B on C's site with added H near the interface of SiO2 on 4H-SiC(11-20), 2.2 Å into the 4H-SiC from interface 1
functional: HSE06
remark: one site in one model; shallow levels aren't counted; the passivant doesn't stay bonded at the defect; includes a wider rearrangement of the stack; its depth differs with its charge
stable charge state at the VBM of 4H-SiC: 2 e
defect charge state with the Fermi level at the conduction band edge of 4H-SiC: 0.00 e